{"formula": "Al5P3Sb2", "sg": "R3m, no. 160", "xc": "r²SCAN+D3(BJ)", "atomic volume [Å^3/atom]": 23.5}